Calculated properties

Formula & Space group & Method & Result \\
\hline
V2Fe3Zn2 & Cmmm & DFT (r2SCAN) & ΔH_f 0.03 eV/atom \\
Ba2Ag2US5 & C2/m & r2SCAN+rVV10 & atomic volume 25.1 Å³ per atom \\
NiTmGe2 & Cmcm & DFT (r2SCAN) & electric field gradient V_zz at Ni -1.30 ×10²¹ V/m²; EFG asymmetry (Ni) 0.39; Ni NQCC (absolute value) 5.08 MHz; highest zero-field quadrupole resonance frequency of the Ni nuclei 2.60 MHz \\
Au4Hf3 & I4/mmm & DFT (r2SCAN) & real permittivity ε′ at 633 nm 8.4; optical dielectric constant (imaginary part, 633 nm) 19 \\